Compound & Space group & Case & Functional & Remark & Result \\
\hline
monoclinic hafnium dioxide & - & $\mathrm{Ba_{Hf}}$–$\mathrm{V_{O}}$, charge -1, spin 1/2, on the O site with 3 Hf at a mean 2.08 Å, about C1 symmetry, nucleus: O with 3 Hf at 2.06 to 2.17 Å, 3.71 Å from the atom with the most spin & r2SCAN on HSE06 geometries & - & electric quadrupole interaction constant eQV_zz/h of O-17 1.60 MHz; integrated spin magnetization in the atom's Voronoi volume 0.034 electrons \\
amorphous oxide of In and Zn in the atomic ratio 2:1 & - & H atom (neighbours Zn at 1.67 Å (which has 4 O), In at 1.86 Å (5 O); nearest O at 2.49 and 2.67 Å) at interstitial H (charge -1; as H on metal; nearest metals Zn at 1.7 Å, In at 1.9 Å, In at 2.7 Å, In at 3.1 Å and In at 3.2 Å) & HSE06 on r2SCAN geometries & such values missed their lab check, which had only other elements; a learned potential made the glass; usually not the lowest form at this charge & ²H NMR quadrupolar coupling parameter C_Q 0.068 MHz; EFG asymmetry parameter η 0.30 \\
O vacancy near the Al$_{2}$O$_{3}$/Ga-terminated GaAs(001) interface & - & 4.7 Å into the amorphous Al2O3 from interface 2, the lower cation-terminated (001) face of GaAs against Al2O3, at a site bonded to 4 Al & HSE06 & one site in one model; one charge is only metastable; includes a wider rearrangement of the stack; not converged with the cell's size; a lower structure may be missing; this method missed its lab check; includes rebonding & vertical transition level relative to the valence band maximum of GaAs, q = +1 → +2 -0.04 eV; energy gained by relaxing the defect in charge state +2 from the geometry of charge state +1 1.60 eV; configuration-coordinate difference ΔQ between the +2 and +1 charge states 16.2 amu^½ Å \\
layered hexagonal GaN co-doped with 8.33 cat% Mg and 8.33 cat% Si, held flat & - & wz (0001) in-plane lattice, ε$_{∥}$ = 0%, 1 SQS, Ga$_{40}$Mg$_{4}$Si$_{4}$N$_{48}$ & r2SCAN+rVV10 & - & Bader charge of Ga (average) 1.70 e; Bader charge of Mg (average) 1.70 e; Bader charge of Si (average) 3.14 e; Bader charge of N (average) -1.82 e \\
fluorite calcium difluoride & - & $\mathrm{O_{F}}$–$\mathrm{O_{F}}$, charge 0, D2h symmetry, atom: one of the defect's two O, with 1 O and 4 Ca as neighbours & r2SCAN & - & highest local vibrational mode (LVM) frequency with only this atom allowed to move 577 cm^-1; second-highest vibrational wavenumber from the single-atom partial Hessian (all other atoms frozen) 442 cm^-1; ν̃_E (softest axis, all other atoms fixed) 225 cm^-1 \\
freestanding (100)-oriented film of GeO$_{2}$ in the α-PbO$_{2}$ structure (Pbcn, 6 cation layers thick) & - & top and bottom surfaces each with 3 H$_{2}$O added per 25 Å², Miller indices of the 4.3 × 5.3 × 4.8 Å cell & r2SCAN on r2SCAN+rVV10 geometries & not checked against measurements & excess energy over bulk rutile (space group P42/mnm) and isolated H$_{2}$O at 0 K -70.3 meV per cation; energy of the bulk counterpart above bulk rutile (P42/mnm) 108.8 meV per cation \\
Si (elemental silicon) & - & $\mathrm{In_{Si}}$–$\mathrm{S_{Si}}$, charge 0, spin 1/2, about C3v symmetry, nucleus: In with 3 Si at 2.52 Å and 1 S at 2.69 Å, part of the defect, 3.99 Å from the atom with the most spin & r2SCAN on HSE06 geometries & probably depends on the cell's size; the isotropic part lacks core polarization; in a test radical the isotropic part was over 25% off the all-electron value & A$_{iso}$(¹¹⁵In) 22.3 MHz; b(¹¹⁵In) (A∥ = a + 2b) 4.91 MHz \\
4H-carborundum & P6$_{3}$mc & $\mathrm{C_{Si}}$–$\mathrm{N_{C}}$, 4H polytype, charge 0, spin 1/2, on the hexagonal site of C and the quasi-cubic site of Si, about Cs symmetry, nucleus: C with 4 Si at 1.88 to 1.90 Å, 4.41 Å from the atom with the most spin & r2SCAN on HSE06 geometries & in a test radical the isotropic part was over 25% off the all-electron value & carbon-13 contact hyperfine coupling 18.9 MHz; anisotropic ¹³C HFC A$_{aniso}$ (A∥ = A$_{iso}$ + 2A_aniso) 1.79 MHz \\
vacant N site near the boundary between HfO$_{2}$ and GaN(0001) & - & depth 1.5 Å in the GaN, Ga-polar (0001) face against HfO$_{2}$, interface 1 & HSE06 & one site in one model; a metastable level; the defect moves or rebonds away from this site; includes a wider rearrangement of the stack; this method missed its lab check & (+3/+2) charge transition level above the VBM of GaN 1.89 eV; (+2/+1) charge transition level above the VBM of GaN 1.46 eV \\
one adsorbed Ir atom at a B-type step (triangular microfacet) of Ir(111) with an alternating Ir–Sn step edge & - & - & transition-state theory on r2SCAN+rVV10 & this method missed its lab check on barriers; the search for paths was incomplete; the adatom is metastable, as it's lower once it enters or rearranges the surface; a saddle lies slightly off the traced path; the added element's arrangement is assumed; the prefactor is assumed, and may be tenfold off & Γ$_{ex}$ per path for step descent at 25 °C 2.4e+06 s⁻¹; Γ$_{ex}$ per path for step descent at 100 °C 3.7e+07 s⁻¹; Γ$_{ex}$ per path for step descent at 250 °C 8.7e+08 s⁻¹; Γ$_{ex}$ per path for step descent at 400 °C 5e+09 s⁻¹ \\
hexagonal boron nitride & - & $\mathrm{C_{B}}$ center, N↑ − N↓ equivalent to 0 μB at q = +1 and 1 μB at q = 0 & DD-r2SCAN & - & configuration-coordinate difference ΔQ between the q = +1 and q = 0 equilibrium geometries 0.74 amu^½ Å; peak atomic displacement for the +1/0 charge-state pair 0.16 angstrom \\
bare Al(111) surface & - & ordered monolayer of the phosphonic acid C11H25O4P (R-PO(OH)2 → RPO3H* + ½ H2, R = 11-hydroxyundecyl), areal density 3.63 nm⁻², 1-molecule supercell & rev-vdW-DF2 & not checked against measurements; a thicker slab binds a little more weakly & energy change per molecule on reaction of the gas with the uncoated surface (negative if energy is released) -3.42 eV; areal reaction energy ΔE/A (uncoated surface and gas as reference, ΔE < 0 favorable) -12.4 eV/nm² \\
N migration at Nb(110) (toward the bulk) & - & nitrogen coverage 1.6 nm⁻², from the most favorable site on the surface to the most favorable one at most 2.15 Å beneath it & BEEF-vdW + harmonic transition-state theory on rescaled rev-vdW-DF2 geometries and vibrations & the same calculation in rev-vdW-DF2 missed its lab check & decimal logarithm of the rate constant k in reciprocal seconds at 200 °C -0.1; decimal logarithm of the rate constant k in reciprocal seconds at 300 °C 2.2; decimal logarithm of the rate constant k in reciprocal seconds at 400 °C 3.8 \\
Al(iPr-amd)(CH3) adsorbed on Al/Cu-terminated θ-CuAl2(101) & - & iPr-amd: N,N'-diisopropylacetamidinate & optB88-vdW//rev-vdW-DF2 & the same calculation in rev-vdW-DF2 missed its lab check & formation energy taking Al(s), CH$_{4}$(g), NH$_{3}$(g) and H$_{2}$(g) as the reference states 4.57 eV \\
HN(CH3)2 adsorbed on Al-terminated γ-TiAl(110) precovered with 17.5 Al per nm² & - & slab area 1.37 × 10⁻¹⁴ cm² per cell & optB88-vdW//rev-vdW-DF2 & the same calculation in rev-vdW-DF2 missed its lab check on clean surfaces & ΔE$_{ads}$ (negative for stable adsorption) -1.14 eV; ΔE$_{ads}$ relative to the clean surface (positive = weaker adsorption) 0.05 eV \\
C (carbon) & Fd-3m & $\mathrm{Pd_{C}}$ center, ground-state structure at each charge state q & r2SCAN & - & relaxation volume for q = +1, E$_{F}$ at the VBM 12.4 Å³; relaxation volume for q = +1, E$_{F}$ at the CBM 13.3 Å³; rate of change of the formation energy with equibiaxial tensile strain in (001), charge +1, Fermi level at the top of the valence band -625 meV/%; strain derivative of the defect formation energy for uniaxial stress along [110] (tensile strain positive), charge state +1, E$_{F}$ at the VBM, minimum over defect orientations -354 meV/%; maximum strain derivative of the defect formation energy over orientations, uniaxial tension along [110], charge state +1, Fermi level at the VBM -262 meV/% \\
β-Si$_{3}$N$_{4}$(0001) (6.0 OH/nm², 6.0 NH/nm²) & - & Cl atom (bonded to B; accepting 2 H bonds from O) of intact adsorbed BCl3, areal coverage of 0.67 per square nanometer & HSE06 ΔSCF on r2SCAN+rVV10 geometries & not checked against measurements; the surface is metastable, as it has a lower form; a bond of the surface opens & Cl 2p3/2 XPS chemical shift referenced to the Cl atom bonded to B in the free BCl$_{3}$ molecule -2.64 eV \\
CH$_{3}$NC(CH$_{3}$)N_ads → CH$_{3}$NC(CH$_{2}$)N_ads + H_ads on aluminum-terminated NiAl(100) & - & - & harmonic transition-state theory on RPBE//rev-vdW-DF2 & - & base-10 logarithm of the forward reaction rate constant in s⁻¹ at 200 °C 0.7; base-10 logarithm of the forward reaction rate constant in s⁻¹ at 300 °C 2.8; base-10 logarithm of the forward reaction rate constant in s⁻¹ at 400 °C 4.2; log10 of the reverse rate constant in s⁻¹ at 300 °C, per site at unit coverages -0.4 \\
acidic Ti–O hydrolysis (cluster: TiF$_{3}$-OTi(OH)$_{3}$, model for: TiO$_{2}$, etchant: aq. H$_{3}$O⁺) & - & hydrolysis reaction, 3 additional explicit waters, etchant concentration 1 mol/L & ωB97M-V/C-PCM//B3LYP-D4 & this method missed its lab check; includes the metal's uptake of water; the metal may hold too few waters; forms with a further bridge, which can be much lower, were left out & ΔG of the reactant complex vs. separated reactants (25 °C) -65.1 kJ mol⁻¹; G(TS) − ΣG(isolated reactants) for Ti–O bond cleavage at 25 °C 7.0 kJ mol⁻¹; free energy of the product complex with respect to the isolated reactants at 25 °C -11.1 kJ mol⁻¹ \\
Ti$_{3}$AlC(001)/a-HfO$_{2}$/Ti$_{3}$AlC(001) stack & - & Hf atom (bonded to 7 O at 2.02 to 2.55 Å and 1 Cl at 2.63 Å; bonded to the added Cl; 3.1 Å into the amorphous HfO2 from the electrode's outer plane) at Cl on O's site (1.9 Å into the amorphous HfO2 from the electrode's outer plane) in a stack & PBEsol ΔSCF on r2SCAN geometries & atoms' shifts narrowly missed their lab check; one small model of the interface; the stack's own moments are left out; a final state screened by an electron from the metal, up to 1 eV under the poorly screened one; the oxide's binding energies are probably too high & shift in Hf 4f core-electron binding energy (CEBE) on going from HfF$_{4}$ gas (vacuum-level zero) to the solid (Fermi-level zero) -8.04 eV \\
GaN (gallium mononitride) & - & $\mathrm{Be_{Ga}}$–$\mathrm{F_{i}}$, charge -1, spin 1/2, about Cs symmetry, nucleus: N with 3 Ga at 1.87 to 1.92 Å and 1 F at 2.05 Å, with the most spin & DD-PBE0 on HSE06 geometries & - & ¹⁴N Fermi contact hyperfine constant 29.5 MHz; axial part b of the ¹⁴N hyperfine interaction (A∥ = a$_{iso}$ + 2b) 38.1 MHz; ¹⁴N nuclear quadrupole coupling constant 3.58 MHz; integrated spin magnetization in the atom's Voronoi volume 0.748 electrons \\
interstitial H in a heterostructure of monoclinic HfO$_{2}$(010) between Mo(110) electrodes & - & 9.4×10¹³ defects/cm² in monoclinic HfO$_{2}$, 7.6 Å from the electrode's outermost atomic layer at interface 1 & LAK & one site in one model; only one void was searched; not checked against measurements & formation energy with E$_{F}$ at the electrode Fermi level, relative to H$_{2}$ molecules 1.34 eV \\
near-interface trivalent silicon (two Si back bonds, one O back bond), Al$_{2}$O$_{3}$ on Si(001) & - & 0.6 Å into the Si from interface 2, the lower (001) face of Si against Al2O3, total charge 0, reaction: Si-H + H2O → Si-OH + H2 & RPBE & one path at one site in one model; not checked against measurements & initial-state energy E$_{IS}$ referenced to the isolated neutral passivated dangling bond and H$_{2}$O(g) 0.04 eV; transition-state energy E$_{TS}$ referenced to the isolated neutral passivated dangling bond and H$_{2}$O(g) 1.20 eV; ΔE of the final state (reference: passivated site alone at q = 0 and free H$_{2}$O) -0.18 eV \\
NiGe & Pnma & MnP-type structure, axes b < a < c, in shear on (010) along [100], other stresses relaxed & r2SCAN & - & stored elastic energy under 18.6% shear deformation 141.4 meV per atom; stored elastic energy under 21% shear deformation 168.3 meV per atom \\
hydroxylated α-Al2O3(0001), with 15.3 bridging OH per nm² & - & C atom (in C4H13AlNO; bonded to 3 H and N; one of 2 alike) of the adsorbed product of the step O-AlH2(NEtMe2)* + H2O → O-AlH(OH)(NEtMe2)* + H2 (earlier: AlH3(NEtMe2) binds at O-H and loses H as H2), coverage 0.73 per nm² & r2SCAN+rVV10 & the product may have lower forms & minimum C–H bond length 1.09 angstrom; maximum C–H bond length 1.10 angstrom; bond distance R(C–N) 1.48 angstrom; z − z(top heavy atom of the adsorbate-free surface) 2.8 angstrom \\
gaseous Hf(SiCl3)(NMe2)3 & - & name: tris(dimethylamido)(trichlorosilyl)hafnium & binary-encounter-Bethe (BEB) theory on Hartree-Fock orbitals with an ωB97M-V threshold & not checked against measurements & total electron-impact ionization cross section Q$_{ion}$(70 eV) 38.8 Å²; total electron-impact ionization cross section Q$_{ion}$(100 eV) 37.7 Å²; total electron-impact ionization cross section Q$_{ion}$(200 eV) 29.8 Å²; total electron-impact ionization cross section Q$_{ion}$(500 eV) 17.4 Å²; total electron-impact ionization cross section Q$_{ion}$(1000 eV) 10.5 Å² \\
initial complex of ZrCl$_{4}$ with In(CH$_{3}$)$_{3}$ on the gas-phase ligand-exchange pathway to Zr(CH$_{3}$)Cl$_{3}$ + In(CH$_{3}$)$_{2}$Cl & - & spin singlet & ωB97X-D3(BJ) & - & interatomic distance R(Zr-Cl) for the bond cleaved during the reaction 2.51 angstrom; Mayer bond order (MBO) of the Zr–Cl bond cleaved during the reaction 0.70; interatomic distance R(In-C) for the bond cleaved during the reaction 2.20 angstrom; Mayer bond order (MBO) of the In–C bond cleaved during the reaction 0.78; Zr-C bond distance (bond that forms during the reaction) 2.73 angstrom; Mayer bond order (MBO) of the Zr–C bond created during the reaction 0.33 \\
InGaZnO4 & P2/m & Mg on Zn's site next to N on O's site, with its cations ordered, on the O site with 2 Ga + 2 Zn neighbours at a mean 2.03 Å, net spin 1 μB at charge +2 and 0 μB at charge +1, in a metastable form at charge +2 & DD-r2SCAN & one charge is never the lowest (negative U); the pair isn't bound at some charges; such values missed their lab check & PL FWHM (0 K, electron capture, initial charge +2) 0.61 eV \\
Sn diffusion along the coincidence interface of Cu(111) with C-terminated 3C-SiC(-1-1-1) & - & 13:9 lattice match, 13.9° rotation, strains of -1.4% and -1.4% in SiC & RPBE & the same calculation in r2SCAN missed its lab check; an idealized interface & activation energy for diffusion along [-101] (including any defect formation energy) 1.38 eV; activation energy for diffusion along [1-21] (including any defect formation energy) 1.38 eV; activation energy difference relative to bulk diffusion, along the easiest direction -0.07 eV; ΔQ + E$_{seg}$ for the direction of lowest activation energy, with ΔQ = Q$_{gb}$ − Q$_{bulk}$ -0.38 eV \\
amorphous oxide of In and Zn in the atomic ratio 1:5 & - & Zn atom (bonded to 4 O; 3.21 Å from the defect) at an O vacancy (charge 0; the missing O was bonded to 2 In and 2 Zn; nearest metals In at 1.7 Å, Zn at 1.9 Å, Zn at 2.1 Å, In at 2.9 Å and Zn at 3.2 Å) & HSE06 on r2SCAN geometries & such values missed their lab check; a learned potential made the glass; it may ionize in a larger cell & ⁶⁷Zn quadrupolar coupling constant C_Q 16.6 MHz \\
MoO$_{2}$Br$_{2}$ on tetragonal MoSi$_{2}$(112), Si-terminated, precovered with N(CH$_{3}$)$_{2}$ (4.0 nm⁻²) & - & slab area 1.24 × 10⁻¹⁴ cm² per cell & rev-vdW-DF2 & this method missed its lab check on clean surfaces; the surface itself rearranges; an adsorbed state may be short-lived & ΔE$_{ads}$ relative to the clean surface (positive = weaker adsorption) 0.48 eV \\
aqueous cleavage of the Si-O bond of Si(C(CH3)3)(CH3)2-OSiH3 (a cluster model of a silylated oxide or low-k film) by water & - & extra explicit H2O: 3, medium: pure water, mechanism: direct with no adduct & ωB97M-V/SMD//B3LYP-D4 & this method missed its lab check & gas-phase electronic contribution to the activation free energy at 25 °C 159.6 kJ mol⁻¹; continuum solvation contribution to ΔG‡ at 25 °C -51.9 kJ mol⁻¹; ΔZPE‡ at 25 °C 4.2 kJ mol⁻¹; thermal enthalpy part of the Gibbs energy barrier at 25 °C -2.7 kJ mol⁻¹; entropy correction (-TΔS) to the Gibbs activation energy at 25 °C 50.3 kJ mol⁻¹ \\